Computed values

Ag solute at the Σ5(310)[001] STGB in fcc Rh, on the Rh site under the strongest compression, 1 solute/0.91 nm² by r2SCAN meta-GGA (remark: this method missed its lab check) → segregation energy from a substitutional site in bulk Rh (negative if bound) 0.03 eV